K2SCl6 in Fm-3m | DFT-PBEsol | volume 24.9 Å³ per atom
Rh-Pd-In compound RhPd2In4 in I4/mmm | DFT-PBEsol | mean density of states in a window of roughly ±0.4 eV centred on EF 0.480 states/eV per atom
Mn-Fe-Co compound MnFe2Co3 in Cmmm | DFT-PBEsol | volume 10.9 Å³ per atom
HfTiZrS3Se3 in R3 | PET-OMat-S+D3(BJ) (machine-learned potential) | volume 21.9 Å³ per atom
NiAs-type SnCu | DFT-r2SCAN | a 4.144 Å | lattice parameter c 5.004 Å [experimental value: a = 4.19, c = 5.08 Å (NiAs type)]
AcHO2 in P21 | DFT-HSE06 | a 4.483 Å | cell length b 4.088 Å | lattice parameter c 6.647 Å
lanthanum cobalt boride (LaCo4B) in P6/mmm | r2SCAN+rVV10 | mean density of states in a window of roughly ±0.4 eV centred on EF 0.890 states/eV per atom | spin polarisation near the Fermi level -58.94 % | highest spin magnetic moment among all atomic sites 1.969 Bohr magnetons
Y8C3NS4 in R-3m, Te_S defect (site 2 of 2), 1 in 8 | rVV10 | mean density of states in a window of roughly ±0.4 eV centred on EF 0.160 states/eV per atom